Calculated properties

formula & space group & theory & remark & top zone-centre optical mode [cm⁻¹] \\
\hline
LaZnGa & P6$_{3}$/mmc, hexagonal & DFT-HSE06 & without LO-TO splitting & 193 \\